hafnium(IV) oxide (HfO2) [Pca21, orthorhombic], complex of substitutional silicon on the hafnium site and substitutional lanthanum on the hafnium site, charge 0, spin 1/2, about C1 symmetry, nucleus: Hf with 7 O at 2.05 to 2.31 Å, 2.16 Å from the atom with the most spin by DD-PBE0 on HSE06 geometries (remark: a lower, rearranged state exists; the electron may be partly the host's own) → net unpaired spin inside the atomic Voronoi polyhedron 0.003 electrons
HfZrO4 [Pc], Al on Zr's site next to F on O's site, polar orthorhombic phase, Hf and Zr in alternate (001) planes, charge -1, spin 1/2, on the O site with 1 Hf and 2 Zr at a mean 2.11 Å, about C1 symmetry, nucleus: Hf with 7 O at 2.05 to 2.25 Å, 3.44 Å from the atom with the most spin by HSE06 → net unpaired spin inside the atomic Voronoi polyhedron 0.016 electrons, site-projected net spin of s character (PAW sphere) 0.001 electrons, N_d↑ − N_d↓ in the atom's PAW sphere 0.014 electrons
3C-carborundum, complex of a vacant silicon site and substitutional phosphorus on the silicon site, 3C polytype, charge -1, spin 1, about Cs symmetry, nucleus: Si with 4 C at 1.83 to 1.91 Å, 3.66 Å from the atom with the most spin, mean of 2 alike by r2SCAN on HSE06 geometries → net unpaired spin inside the atomic Voronoi polyhedron 0.007 electrons
cubic gallium monoarsenide, complex of substitutional oxygen on the arsenic site and substitutional beryllium on the gallium site, charge -1, spin 1/2, about Cs symmetry, nucleus: Ga with 3 As at 2.46 Å, with the most spin by PBEsol on HSE06 geometries (remark: this charge is never the stable one) → net unpaired spin inside the atomic Voronoi polyhedron 0.312 electrons